Simulation summary

At the r2SCAN+rVV10 level, Ca<sub>2</sub>Ti<sub>3</sub>O<sub>8</sub> (C2/m) shows a formation energy per atom of -3.46 eV per atom.